First-principles data

crystal	symmetry	theory	result
TiPtGe	#187	OFR2	density of states within about 0.2 eV of the Fermi energy 0.444 states/eV per atom; average v_F 2.989 10⁵ m/s
Zr₃Nb₅Pd₂	#38	DFT (PBEsol)	density of states within about 0.4 eV of the Fermi energy 1.169 states/eV per atom; highest phonon frequency at q = 0 for the cell used in the calculation 220.2 1/cm